Compound & System & Method & Remark & Result \\
\hline
amorphous Ga-Zn-O with Ga:Zn = 5:1 & hydroxyl's O at interstitial H (charge -1; with two electrons trapped on metals) & r²SCAN & such values missed their lab check; a learned potential made the glass; some sites may ionize in a larger cell; some sites aren't minima in HSE06; most sites include a lasting rearrangement of the glass & size of the quadrupole coupling C_Q of ¹⁷O (mean over 36 sites) 6.31 MHz; size of the quadrupole coupling C_Q of ¹⁷O (lowest of 36 sites) 3.30 MHz; size of the quadrupole coupling C_Q of ¹⁷O (highest of 36 sites) 7.98 MHz; scatter (1σ) of the size of the quadrupole coupling C_Q of ¹⁷O (over 36 sites) 1.16 MHz; size of the quadrupole coupling C_Q of ¹⁷O (mean over the 20 sites where it's bonded to 2 Ga) 6.61 MHz; size of the quadrupole coupling C_Q of ¹⁷O (mean over the 6 sites where it's bonded to 2 Ga and 1 Zn) 4.83 MHz \\
amorphous 5:1:6 indium-gallium-zinc oxide & O atom (of those within 4 Å) whose 1s level changes most at an O vacancy (charge 0) & HSE06 on r2SCAN geometries & such values missed their lab check; a learned potential made the glass; some sites may ionize in a larger cell; some sites include a lasting rearrangement of the glass & size of the quadrupole coupling C_Q of ¹⁷O (mean over 26 sites) 3.09 MHz; size of the quadrupole coupling C_Q of ¹⁷O (lowest of 26 sites) 0.73 MHz; size of the quadrupole coupling C_Q of ¹⁷O (highest of 26 sites) 6.37 MHz; scatter (1σ) of the size of the quadrupole coupling C_Q of ¹⁷O (over 26 sites) 1.39 MHz; size of the quadrupole coupling C_Q of ¹⁷O (mean over the 3 sites where it's bonded to 1 Ga and 3 Zn) 2.09 MHz; size of the quadrupole coupling C_Q of ¹⁷O (mean over the 3 sites where it's bonded to 2 In, 1 Ga and 1 Zn) 2.48 MHz \\
amorphous In2O3 & hydroxyl's O at an O vacancy holding two H (charge +2) & LAK on r2SCAN geometries & such values missed their lab check; a learned potential made the glass & size of the quadrupole coupling C_Q of ¹⁷O (mean over 7 sites) 5.62 MHz; size of the quadrupole coupling C_Q of ¹⁷O (lowest of 7 sites) 4.56 MHz; size of the quadrupole coupling C_Q of ¹⁷O (highest of 7 sites) 6.23 MHz; scatter (1σ) of the size of the quadrupole coupling C_Q of ¹⁷O (over 7 sites) 0.54 MHz \\